Sn₂Ge₃Se₂Te₃ (R3̄m); PET-OMat-S (machine-learned potential); elastic modulus C44 42.88 GPa; ν (Hill average) 0.259; aggregate compressional wave velocity V_P 3.656 km s⁻¹; v_t (polycrystal) 2.086 km s⁻¹; θ_D from the mean sound velocity 228.9 K
Fr₂HfF₆ (P3̄m1); PET-MAD-S 1.6 (machine-learned potential); elastic modulus C44 12.65 GPa; ν (Hill average) 0.294; aggregate compressional wave velocity V_P 2.255 km s⁻¹; v_t (polycrystal) 1.219 km s⁻¹; θ_D from the mean sound velocity 144.7 K
HfTiFe₃Sb₂ (R3m); MACE-MPA-0 (machine-learned potential); elastic modulus C44 83.41 GPa; ν (Hill average) 0.304; aggregate compressional wave velocity V_P 5.399 km s⁻¹; v_t (polycrystal) 2.865 km s⁻¹; θ_D from the mean sound velocity 381.3 K
RbBaHgBi (F-43m); GGA-PBEsol; elastic modulus C44 16.95 GPa; ν (Hill average) 0.246; aggregate compressional wave velocity V_P 2.424 km s⁻¹; v_t (polycrystal) 1.407 km s⁻¹; θ_D from the mean sound velocity 139.4 K
La2PdZnAs2O2 (P-4m2); MACE-MPA-0 (machine-learned potential); elastic modulus C44 29.33 GPa; ν (Hill average) 0.330; aggregate compressional wave velocity V_P 4.248 km s⁻¹; v_t (polycrystal) 2.142 km s⁻¹; θ_D from the mean sound velocity 270.6 K
Y2Ti2Rh3 (R-3m); MACE-MPA-0 (machine-learned potential); elastic modulus C44 40.34 GPa; ν (Hill average) 0.269; aggregate compressional wave velocity V_P 3.805 km s⁻¹; v_t (polycrystal) 2.140 km s⁻¹; θ_D from the mean sound velocity 258.8 K
Sc₃IrZn₂ (P4/mmm); PET-OMat-S (machine-learned potential); elastic modulus C44 65.81 GPa; ν (Hill average) 0.304; aggregate compressional wave velocity V_P 4.609 km s⁻¹; v_t (polycrystal) 2.445 km s⁻¹; θ_D from the mean sound velocity 309.9 K
NaLi₂AcBi₂ (P3̄m1); PET-OMat-S (machine-learned potential); elastic modulus C44 27.05 GPa; ν (Hill average) 0.186; aggregate compressional wave velocity V_P 3.106 km s⁻¹; v_t (polycrystal) 1.928 km s⁻¹; θ_D from the mean sound velocity 209.2 K
MnGe (P6/mmm); PET-OMat-S (machine-learned potential); elastic modulus C44 80.92 GPa; ν (Hill average) 0.212; aggregate compressional wave velocity V_P 5.950 km s⁻¹; v_t (polycrystal) 3.596 km s⁻¹; θ_D from the mean sound velocity 479.4 K
Nb8Ga (I4/mmm); PET-OMAD-S (machine-learned potential); elastic modulus C44 33.46 GPa; ν (Hill average) 0.434
Mn₂Fe₃Co₂ (I4mm); PET-OMat-S (machine-learned potential); elastic modulus C44 100.7 GPa; ν (Hill average) 0.245; aggregate compressional wave velocity V_P 5.058 km s⁻¹; v_t (polycrystal) 2.938 km s⁻¹; θ_D from the mean sound velocity 434.9 K
NaLaSi2O6 (P4/mmm); SevenNet-l3i5 (machine-learned potential); elastic modulus C44 148.9 GPa; ν (Hill average) 0.273; aggregate compressional wave velocity V_P 7.450 km s⁻¹; v_t (polycrystal) 4.165 km s⁻¹; θ_D from the mean sound velocity 644.5 K
CdHg₂ZnTe₄ (R3m); GGA-PBEsol; elastic modulus C44 13.56 GPa; ν (Hill average) 0.341; aggregate compressional wave velocity V_P 3.038 km s⁻¹; v_t (polycrystal) 1.491 km s⁻¹; θ_D from the mean sound velocity 155.7 K
ScTiCoIn (P4mm); PET-OMat-S (machine-learned potential); elastic modulus C44 29.34 GPa; ν (Hill average) 0.354; aggregate compressional wave velocity V_P 4.653 km s⁻¹; v_t (polycrystal) 2.211 km s⁻¹; θ_D from the mean sound velocity 284.7 K
PdAgZnTl (F-43m); HSE06; elastic modulus C44 20.12 GPa; ν (Hill average) 0.450
Cu₃PSe₄ (I4̄2m); GGA-PBEsol; elastic modulus C44 39.77 GPa; ν (Hill average) 0.333; aggregate compressional wave velocity V_P 4.518 km s⁻¹; v_t (polycrystal) 2.259 km s⁻¹; θ_D from the mean sound velocity 277.5 K
Mg₃WAu₁₂ (P4/mmm); SevenNet-l3i5 (machine-learned potential); elastic modulus C44 12.69 GPa; ν (Hill average) 0.443; aggregate compressional wave velocity V_P 3.091 km s⁻¹; v_t (polycrystal) 0.990 km s⁻¹; θ_D from the mean sound velocity 128.1 K
CuCoSe₂ (P4̄m2); r²SCAN+rVV10 (remark: not the ground state; doubtful); elastic modulus C44 12.82 GPa; ν (Hill average) 0.243
PtNi₄ (I4/mmm); SevenNet-l3i5 (machine-learned potential); elastic modulus C44 113.0 GPa; ν (Hill average) 0.349; aggregate compressional wave velocity V_P 5.306 km s⁻¹; v_t (polycrystal) 2.555 km s⁻¹; θ_D from the mean sound velocity 373.4 K
YZrCo₂ (P4/mmm); MACE-MPA-0 (machine-learned potential); elastic modulus C44 32.98 GPa; ν (Hill average) 0.330; aggregate compressional wave velocity V_P 4.843 km s⁻¹; v_t (polycrystal) 2.439 km s⁻¹; θ_D from the mean sound velocity 313.2 K
SrScNi2Ga2 (P-3m1), on the lattice of SrScPt2Ga2; SevenNet-l3i5 (machine-learned potential) (remark: doubtful: a control may not isolate what it is meant to, or may not be quite as described); elastic modulus C44 8.16 GPa
Li₃VS₃Te (R3m); SevenNet-l3i5 (machine-learned potential); elastic modulus C44 9.45 GPa; ν (Hill average) 0.301; aggregate compressional wave velocity V_P 3.240 km s⁻¹; v_t (polycrystal) 1.728 km s⁻¹; θ_D from the mean sound velocity 191.9 K
V₂RhCo (P4/mmm); PET-OMat-S (machine-learned potential); elastic modulus C44 108.4 GPa; ν (Hill average) 0.341; aggregate compressional wave velocity V_P 5.997 km s⁻¹; v_t (polycrystal) 2.948 km s⁻¹; θ_D from the mean sound velocity 422.1 K
SnGe₉Si₂ (P4̄m2); PET-OMAD-S (machine-learned potential); elastic modulus C44 44.96 GPa; ν (Hill average) 0.261; Vickers hardness (empirical model) 5.557 GPa; aggregate compressional wave velocity V_P 4.793 km s⁻¹; v_t (polycrystal) 2.724 km s⁻¹; θ_D from the mean sound velocity 316.5 K